First-principles data

PBEsol on HSE06 geometries run on α-Al2O3 (space group R-3c), interstitial Ir, charge +2, spin 1/2, about Ci symmetry, nucleus: Al with 6 O at 1.82 to 2.08 Å, 2.87 Å from the atom with the most spin, mean of 2 alike finished: aluminum-27 nuclear quadrupole coupling eQV_zz/h = -2.31 MHz, Voronoi spin population of the atom = -0.001 electrons
DD-PBE0 on HSE06 geometries run on wurtzite AlN (space group P63mc), Ca on Al's site next to Li on Al's site, charge 0, spin 1/2, about C1 symmetry, nucleus: Al with 4 N at 1.84 to 1.99 Å, 1.99 Å from the atom with the most spin finished: aluminum-27 nuclear quadrupole coupling eQV_zz/h = 9.83 MHz, Voronoi spin population of the atom = 0.006 electrons